According to DFT (PBE), rhombohedral GaAlO3 (space group R32, #155) has an E_f of -2.38 eV per atom. According to DFT (PBEsol), a neutral S antisite on the Mo site (site 1 of 2) in trigonal ordered W0.5Mo0.5S1.5Te0.5 (space group P3m1, #156) (36-atom cell, from the pure elements) (remark: doubtful: it includes the strain energy of another functional's geometry) has a defect formation energy of 5.74 eV.